{"compound": "monoclinic AlO5SbSr2", "space_group": "Pc", "method": "r2SCAN", "magnetic moment [μB/atom]": 0.00}